Computed values

Within PBEsol ΔSCF on r²SCAN+rVV10 geometries, a surface O atom (bonded to 3 Y, and to In of the adsorbate; 0.2 Å below the adsorbate-free surface's top heavy atom; one of 2 alike) beside the adsorbed product of the step O-H* + InMe3 → O-InMe2* + CH4 on hydroxylated bixbyite Y2O3(111), with 3.1 bridging OH per nm² (coverage 0.52 per nm²) (remark: its lab check passed, but had no case like this; the product may have lower forms) is found to have a core-level O 1s binding energy (from the vacuum level of the adsorbate-free surface, calibrated to one measured line) of 533.35 eV and a core-level O 1s binding-energy shift (relative to the substrate's own line) of 0.20 eV.
Within DFT (PBEsol), the band of the antisymmetric C-H stretch of CH3 bonded to Si (6 modes per cell) at the reacting site after the step SiMe3(NMe2) → SiMe3* + NMe2* on pristine Cu(100) (A_cell = 1.0 nm²) (remark: such values missed their lab check in r2SCAN+rVV10; the product may have lower forms) is found to have a harmonic wavenumber (intensity-weighted mean) of 2992 cm-1.
SiHMe3 adsorbed on GaN(0001), with OH on three in four of the top Ga atoms and H2O on the rest (molecular adsorption, coverage 0.95 nm⁻²) was studied in RPBE-D3//r²SCAN+rVV10 (remark: not checked against measurements; the slab has an unscreened polarization field; the surface is metastable, as it has a lower form), where its adsorption energy (negative if bound) equals -0.35 eV.
SiMe3Cl adsorbed on bare Nb(110) (coverage 0.81 per nm², intact) was studied in vdW-DF2 (remark: the same calculation in r2SCAN+rVV10 missed its lab check; at best metastable, as a reacted form is lower in r2SCAN+rVV10), where its adsorption energy (negative if bound) equals -0.43 eV.